Sr₃MgIn₂, (110)-oriented film, approx. thickness 9 Å, Al instead of the outermost In by DFT (PBEsol) -> work function φ 3.11 eV
Sc₆WSb₂(10-10) [#189], 6.5 Å thin film by r²SCAN+SOC -> work function φ 3.17 eV